First-principles data

| formula | space group | case | theory | remark | result |
|---|---|---|---|---|---|
| hexagonal Ba2Mg6Si3 | P-62m | - | LAK | - | mean density of states in a window of roughly ±0.4 eV centred on EF 0.338 states/eV per atom |
| triclinic H6CdI2C2N2O2 | P-1 | Ge(C) center, 1/4 substitution | DD-r2SCANH | - | theoretical widest band gap in the vicinity of the Fermi level 5.512 eV; theoretical gap between the highest occupied and lowest unoccupied levels 5.512 eV |
| (11-20)-oriented trigonal Al3CuY2 surface | P3m1 | thickness t = 4.4 Å | HSE06 hybrid DFT | - | mean density of states in a window of roughly ±0.2 eV centred on EF 0.609 states/eV per atom |
| monoclinic CuInSe3Sr | P21/m | neutral V(In) center, 24-atom supercell | r2SCAN meta-GGA | - | theoretical widest band gap in the vicinity of the Fermi level 1.061 eV; theoretical gap between the highest occupied and lowest unoccupied levels 0.000 eV |
| tetragonal GaIn9Mg2 | P4/mmm | - | r2SCAN+rVV10 | - | mean density of states in a window of roughly ±0.4 eV centred on EF 0.384 states/eV per atom |
| cubic SnTi12Zn3 | Im-3m | - | HSE06 hybrid DFT | doubtful: it includes the strain energy of another functional's geometry | formation energy per atom -0.10 eV per atom |
| trigonal Cd2HgMgTe4 | P3m1 | neutral V(Mg) center, 32-atom supercell | DFT (PBEsol) | doubtful | total magnetic moment per cell 0.177 μ_B; highest spin magnetic moment among all atomic sites 0.021 μ_B |
| rhombohedral GdNiO3 | R-3c | - | HSE06 hybrid DFT | doubtful | mean density of states in a window of roughly ±0.4 eV centred on EF 0.079 states/eV per atom |